A (010) slab of InAl3P2As2 [Cm] (film thickness 4.0 Å) was studied in N12-SX, where its calculated energy band gap equals 2.75 eV.
LiYbCu2P2 (lithium ytterbium copper phosphide) [P-3m1] was studied in HSE06 hybrid DFT, where its calculated energy band gap equals 0.00 eV.